We ran DFT (r2SCAN) on Hf3Rh2Bi2 in I4/mmm and found that its computed band-gap energy is 0.00 eV.

When a (001)-oriented surface of tetragonal CaIr2C in P4/mmm is calculated with DFT (r2SCAN), the surface formation energy is 1.22 J/m2.

When NaLa2AuO6 in P21/c is calculated with HSEsol, the computed band-gap energy is 3.72 eV.

We ran r2SCAN+U on alpha-sodium ferrite and found that its enthalpy of formation is -1.80 eV/atom. Experiment gives it a formation enthalpy of -698 kJ/mol, or -1.81 eV/atom (trigonal, 298 K).